DFT results

We ran TASK on V<sub>3</sub>Mo<sub>3</sub>Si<sub>2</sub> (space group R-3) (superlattice, 2/2 stacking) and found that its DOS near E<sub>F</sub> (about ±0.4 eV) is 0.446 states/eV per atom.
When Ca<sub>2</sub>SnPbAsP (space group Pm) (superlattice, 2/2 stacking) is calculated with r2SCAN meta-GGA, the DOS near E<sub>F</sub> (about ±0.4 eV) is 0.219 states/eV per atom, the Hill-averaged shear modulus G<sub>H</sub> is 26.63 GPa, the Young's modulus E in the Hill approximation is 66.98 GPa, the Voigt-Reuss-Hill Poisson ratio ν<sub>VRH</sub> is 0.257, the longitudinal sound speed in the polycrystalline material is 3.963 km s⁻¹ and the shear sound speed (polycrystalline) is 2.265 km s⁻¹.
We ran HSE06 hybrid DFT on MoWFe<sub>2</sub>Pt<sub>4</sub> (space group P4/mmm) (superlattice, 1/1 stacking) and found that its DOS near E<sub>F</sub> (about ±0.4 eV) is 0.356 states/eV per atom, its spin polarization near the Fermi level is -14.19 % and its largest single-site spin moment (m<sub>max</sub>) is 3.451 μ_B.
We ran DFT (PBEsol) on Y<sub>3</sub>TiO (space group Pm-3m) and found that its DOS near E<sub>F</sub> (about ±0.4 eV) is 1.217 states/eV per atom and its spin polarization near the Fermi level is 2.39 %.
When TaPd (space group P4/nmm) is calculated with PBEsol+SOC, the DOS near E<sub>F</sub> (about ±0.4 eV) is 0.625 states/eV per atom.
We ran TASK on PdNi3 (space group P63/mmc) and found that its DOS near E<sub>F</sub> (about ±0.4 eV) is 1.479 states/eV per atom, its spin polarization near the Fermi level is -82.99 % and its largest single-site spin moment (m<sub>max</sub>) is 0.835 μ_B.
When Ti2GaN (space group P63/mmc) is calculated with SOGGA, the DOS near E<sub>F</sub> (about ±0.4 eV) is 0.418 states/eV per atom.
We ran HSE12s+SOC on Hf2Ti2In2AlGa (space group Pmm2) (2 + 2 superlattice) and found that its DOS near E<sub>F</sub> (about ±0.4 eV) is 0.520 states/eV per atom.
When MnNiAl<sub>2</sub> (space group P4/mmm) is calculated with DFT-LDA, the DOS near E<sub>F</sub> (about ±0.4 eV) is 0.556 states/eV per atom, the spin polarization near the Fermi level is -32.49 % and the largest single-site spin moment (m<sub>max</sub>) is 1.886 μ_B.
We ran AM05 on W<sub>2</sub>Rh<sub>4</sub>CuNi (space group P4/mmm) (superlattice, 1/1 stacking) and found that its DOS near E<sub>F</sub> (about ±0.4 eV) is 0.723 states/eV per atom.
We ran PBEsol+SOC on U2AsPS2 (space group P4/nmm) (2 + 2 superlattice) (remark: doubtful) and found that its DOS near E<sub>F</sub> (about ±0.4 eV) is 1.385 states/eV per atom, its largest single-site spin moment (m<sub>max</sub>) is 1.433 μ_B and its maximum on-site orbital magnetic moment (absolute value) is 1.763 μ_B.
We ran HSE06 hybrid DFT on GdErB<sub>3</sub>C<sub>2</sub> (space group Pmmm) (superlattice, 2/2 stacking) and found that its DOS near E<sub>F</sub> (about ±0.4 eV) is 0.220 states/eV per atom, its spin polarization near the Fermi level is 6.94 % and its largest single-site spin moment (m<sub>max</sub>) is 6.979 μ_B.
We ran DFT-LDA on CaCoAuSiGe (space group Imm2) (superlattice, 1/1 stacking) and found that its DOS near E<sub>F</sub> (about ±0.4 eV) is 0.674 states/eV per atom, its spin polarization near the Fermi level is -15.19 % and its largest single-site spin moment (m<sub>max</sub>) is 0.730 μ_B.
We ran HSE06 hybrid DFT on ordered Mo<sub>0.5</sub>W<sub>0.5</sub>Al<sub>5</sub> (space group P312) (superlattice, 1/1 stacking) and found that its DOS near E<sub>F</sub> (about ±0.4 eV) is 0.148 states/eV per atom, its Hill-averaged shear modulus G<sub>H</sub> is 108.9 GPa, its Young's modulus E in the Hill approximation is 257.1 GPa, its frequency of the highest optical mode at Γ in the computed cell is 418.5 cm^-1, its Voigt-Reuss-Hill Poisson ratio ν<sub>VRH</sub> is 0.181 and its longitudinal sound speed in the polycrystalline material is 7.463 km s⁻¹.
We ran DFT (PBEsol) on ordered Cu<sub>5</sub>Al<sub>0.5</sub>In<sub>0.5</sub> (space group P-62m) (superlattice, 2/2 stacking) and found that its DOS near E<sub>F</sub> (about ±0.4 eV) is 0.286 states/eV per atom.
We ran r²SCAN+D3(BJ)-ATM on AuSF (space group C2/m) and found that its DOS near E<sub>F</sub> (about ±0.4 eV) is 0.496 states/eV per atom.
When Mg<sub>4</sub>Ta<sub>2</sub>Pd<sub>3</sub>Pt<sub>3</sub> (space group Pmma) (superlattice, 2/2 stacking) is calculated with r²SCAN+SOC, the DOS near E<sub>F</sub> (about ±0.4 eV) is 0.432 states/eV per atom.
We ran DFT-LDA on Mg<sub>2</sub>TiVIr<sub>2</sub>Zn<sub>2</sub> (space group P-4m2) (superlattice, 1/1 stacking) and found that its DOS near E<sub>F</sub> (about ±0.4 eV) is 0.598 states/eV per atom, its Hill-averaged shear modulus G<sub>H</sub> is 52.09 GPa, its Young's modulus E in the Hill approximation is 141.6 GPa, its Voigt-Reuss-Hill Poisson ratio ν<sub>VRH</sub> is 0.359, its longitudinal sound speed in the polycrystalline material is 4.924 km s⁻¹ and its shear sound speed (polycrystalline) is 2.308 km s⁻¹.
When TiWRu<sub>6</sub>Al<sub>4</sub> (space group Pmmm) (superlattice, 1/1 stacking) is calculated with DFT (PBEsol), the DOS near E<sub>F</sub> (about ±0.4 eV) is 0.505 states/eV per atom.
When Zr<sub>2</sub>PtCo<sub>3</sub>Si<sub>2</sub>Ge<sub>2</sub> (space group Pmm2) (superlattice, 1/1 stacking) is calculated with SCAN, the DOS near E<sub>F</sub> (about ±0.4 eV) is 0.447 states/eV per atom.
We ran DFT-LDA on FeIr<sub>4</sub>ZnGa<sub>2</sub> (space group P4/mmm) and found that its DOS near E<sub>F</sub> (about ±0.4 eV) is 0.491 states/eV per atom, its spin polarization near the Fermi level is -26.75 %, its Hill-averaged shear modulus G<sub>H</sub> is 103.8 GPa, its Young's modulus E in the Hill approximation is 276.0 GPa, its c<sub>11</sub> is 418.6 GPa and its c<sub>12</sub> is 169.5 GPa.
We ran MS2 on AlB2-type hafnium diboride (space group P6/mmm) and found that its DOS near E<sub>F</sub> (about ±0.4 eV) is 0.095 states/eV per atom.
When CaFe<sub>2</sub>Ni<sub>3</sub> (space group P6/mmm) is calculated with DFT-LDA, the DOS near E<sub>F</sub> (about ±0.4 eV) is 0.865 states/eV per atom, the spin polarization near the Fermi level is -61.34 % and the largest single-site spin moment (m<sub>max</sub>) is 2.627 μ_B.
We ran r²SCAN+rVV10 on Cu<sub>5</sub>Al (space group P-62m) and found that its DOS near E<sub>F</sub> (about ±0.4 eV) is 0.273 states/eV per atom.